Q: What does PBEsol+DMFT give for V2CoMg (F-43m)?
A: The long-time d-shell moment in the paramagnet (maximum over sites) is 2.442 μ_B and the largest instantaneous d-shell moment m_inst is 2.882 μ_B.

Q: What does PBEsol give for monoclinic Cu8AgAu (P2/m, no. 10)?
A: The B0 is 159 GPa.

Q: What does r2SCAN give for Zn7Se6Te (R3m)?
A: The atomic volume is 23.5 Å^3/atom.

Q: What does PBEsol give for rhombohedral BaPdLiGa (R3m, no. 160)?
A: The elastic-constant Debye temperature TD is 182.8 K.

Task: estimate the r2SCAN result for W2Si3Ge (Amm2) (+2.4% uniaxial strain along [100]).
Answer: atomic volume 14.1 Å^3/atom

Task: estimate the PET-MAD-S 1.6 (machine-learned potential) result for hexagonal WRh3 (P63/mmc, no. 194).
Answer: B0 246 GPa

Task: estimate the SCAN result for tetragonal K2NaLaF6 (P4/mcc, no. 124) (remark: doubtful: it includes the strain energy of another functional's geometry).
Answer: E_f -3.47 eV/atom

Q: What does r2SCANh give for Cd2Hg2SeTe3 (Amm2)?
A: The computed minimum vertical band gap is 0.486 eV.

Q: What does LDA give for monoclinic NpCuSe2 (P21/c, no. 14)?
A: The maximum local spin moment is 3.555 μ_B.

Task: estimate the N12 result for In2MnZnF6 (Fm-3m) (-1% uniaxial strain along [110]).
Answer: magnetic moment per atom 0.50 Bohr magnetons per atom

Task: estimate the MACE-MPA-0 (machine-learned potential) result for cubic Ba2FeNbO6 (Fm-3m, no. 225).
Answer: B0 145 GPa

Q: What does LDA give for Mn2SSe2 (R-3m)?
A: The D(E) averaged from about 0.2 eV below to about 0.2 eV above EF is 0.627 states/eV per atom, the spin polarisation near the Fermi level is 1.16 % and the maximum local spin moment is 3.567 μ_B.

Q: What does HSE06 give for triclinic Ga3AlP2SbAs (P1, no. 1) (2 GPa)?
A: The d_max from P to its first coordination shell is 2.412 Å and the volume change is -2.515 %.

Task: estimate the PBEsol result for A15 Nb3Sn ((001) plane strained biaxially by +2%) (remark: doubtful).
Answer: elastic strain energy 6.821 meV/atom

Q: What does TASK give for tetragonal Fe5Ga2Sn (I4/mmm, no. 139)?
A: The computed energy gap is 0.00 eV.

Q: What does EV93 give for orthorhombic Pd5Ni4 (Immm, no. 71)?
A: The magnetic moment per atom is 0.52 Bohr magnetons per atom.